First-principles data

crystal	symmetry	system	method	incompressibility [GPa]	observed
cubic KCdF3	Pm-3m	-	DFT-PBEsol	64	-
Nb$_2$BaP$_2$O$_{11}$	R-3m, #166	-	PET-OMat-S+D3(BJ) (machine-learned potential)	80	-
Al$_2$In$_2$As$_2$SbP	P1, #1	P1 order with 67% unlike pairs	MACE-MPA-0 (machine-learned potential)	61	-
HfTaMoC3	C2/m	-	PET-MAD-S 1.6 (machine-learned potential)	277	-
Ni$_2$CaSe$_4$	Fd-3m, #227	-	MACE-MPA-0 (machine-learned potential)	61	-
LiRbO	P6$_3$/mmc, #194	-	optB88-vdW	45	-
GaIn$_2$Sc$_2$N$_5$	R3m, #160	-	PET-OMat-S (machine-learned potential)	180	-
tantalum carbide	Fm-3m, #225	on the lattice of VC	MACE-MPA-0 (machine-learned potential)	695	unstrained TaC (rock salt, Fm-3m): bulk modulus = 283 GPa (single crystal, from measured single-crystal elastic constants)